Calculated properties

1. La6ScZn5 in Cmmm: DFT (r2SCAN) Bader volume averaged over La sites 26.7 Å^3, Bader volume averaged over Sc sites 21.9 Å^3, Bader volume averaged over Zn sites 28.4 Å^3